Calculated properties

* AlN(0001) surface with NH2 on 75 % of the outermost Al atoms and NH3 on the remaining 25 %, recoil ejection of Al(NH2) from the surface, single-trajectory MD, 13.92 eV recoil of the whole Al(NH2) group along the outward surface normal, 3 Al-N bonds to the surface, Al 2.42 Å below the highest atom, 1.00 nm² cell, 0 K, departing fragment including ligands taken along by the kicked atoms and excluding any that broke off: r²SCAN molecular dynamics (remark: may be off, as the trajectory didn't conserve energy well) restoring (binding) force on the ejecting fragment at 104.88 fs 0.25 eV/Å, restoring (binding) force on the ejecting fragment at 158.88 fs -1.61 eV/Å, restoring (binding) force on the ejecting fragment at 205.38 fs -1.65 eV/Å, restoring (binding) force on the ejecting fragment at 238.38 fs 1.49 eV/Å, restoring (binding) force on the ejecting fragment at 278.69 fs 1.43 eV/Å, restoring (binding) force on the ejecting fragment at 327.78 fs 1.39 eV/Å
* amorphous HfO2 surface with 6.7 nm⁻² OH, modified by OH→Cl replacement at 6.7 nm⁻², recoil ejection of HfCl from the surface, outward-normal kick to the whole HfCl group incl. shared ligands, 3 Hf-O, 3 Hf-Cl and 1 Cl-Hf bonds to the surface, Hf 3.66 Å below the highest atom, 1.19 nm² cell, 0 K, one trajectory, 15.38 eV recoil, departing fragment = kicked atoms plus ligands that stayed on them, minus any that broke away: r²SCAN molecular dynamics (remark: may be off, as the trajectory didn't conserve energy well; a learned potential made the glass) restoring (binding) force on the ejecting fragment at 15.21 fs 7.01 eV/Å, restoring (binding) force on the ejecting fragment at 31.55 fs 7.22 eV/Å, restoring (binding) force on the ejecting fragment at 48.88 fs 5.44 eV/Å, restoring (binding) force on the ejecting fragment at 71.79 fs 3.44 eV/Å, restoring (binding) force on the ejecting fragment at 101.95 fs 1.93 eV/Å, restoring (binding) force on the ejecting fragment at 137.74 fs 1.82 eV/Å
* initially bare Al(100), then modified (added F: 9.4 per nm²), recoil ejection of AlF from the surface, kick along the outward normal to the group AlF as a whole, which has 4 Al-F bonds to the surface and whose Al lies 2.09 Å below the highest atom, 1.27 nm² cell at 0 K, one trajectory after a recoil of 10.63 eV, the departing fragment being the kicked atoms with any ligands that hung on them, less any that have broken away: r²SCAN molecular dynamics (remark: may be off, as the trajectory didn't conserve energy well) restoring (binding) force on the ejecting fragment at 8.11 fs 5.24 eV/Å, restoring (binding) force on the ejecting fragment at 16.87 fs 5.81 eV/Å, restoring (binding) force on the ejecting fragment at 27.41 fs 2.43 eV/Å, restoring (binding) force on the ejecting fragment at 40.27 fs 1.76 eV/Å, restoring (binding) force on the ejecting fragment at 56.7 fs 1.92 eV/Å, restoring (binding) force on the ejecting fragment at 73.41 fs 0.89 eV/Å